DFT results

1. Na2S4O6·2H2O (C2): DFT (r2SCAN) powder d 0.29 pm/V, largest d with pump and harmonic polarised alike 0.48 pm/V, Miller ratio 0.081 pm/V
2. Ca1 F8 Zn3 (Cm): DFT (r2SCAN) powder d 0.15 pm/V, largest d with pump and harmonic polarised alike 0.22 pm/V, Miller ratio 0.078 pm/V
3. As1 Hg1 P1 (R3m): DFT (r2SCAN) powder d 62.8 pm/V, largest d with pump and harmonic polarised alike 90.0 pm/V, Miller ratio 0.036 pm/V
4. Ba3Sr3As4P2 (P-62m): DFT (r2SCAN) powder d 8.80 pm/V, largest d with pump and harmonic polarised alike 12.8 pm/V, Miller ratio 0.038 pm/V